compound & system & method & remark & Fermi-referenced C 1s XPS binding energy calibrated to a single measured peak [eV] \\
\hline
pristine copper (111) substrate & C atom (in CH3; bonded to 3 H, and to 3 Cu of the surface) of the adsorbed product of the step SiMe3* → SiMe2* + Me* (earlier: SiMe3(NMe2) dissociates at its bond to NMe2), coverage 1.14 per nm² & RPBE ΔSCF on r²SCAN+rVV10 geometries & its lab check passed, but had no case like this; the product may have lower forms & 283.82 \\